compound	space group	case	theory	remark	result
GaN	-	Mg–F defect pair ($\mathrm{Mg_{Ga}}$–$\mathrm{F_{i}}$)	DFT-HSE06	Mg_Ga–F_i can rearrange into a lower defect	(0/-) charge transition level above the VBM 1.27 eV; (0/-) charge transition level below the CBM 1.92 eV; (-/2-) charge transition level above the VBM 1.38 eV; (-/2-) charge transition level below the CBM 1.82 eV
Mn$_{23}$C$_6$	Fm-3m, no. 225	dilute Cu solute	DFT-r2SCAN	it replaces Mn; with a chemical potential of -0.07 eV for the replaced atom	heat of solution ΔH$_{sol}$ from the pure element -0.51 eV